Calculated properties

Lu$_{2}$Co$_{17}$B$_{3}$ [R$\bar{3}$m] | PBE | net magnetization: 0.96 Bohr magnetons per atom
SrVFeO$_{4}$ [Cm] | PBE+U | net magnetization: 0.00 Bohr magnetons per atom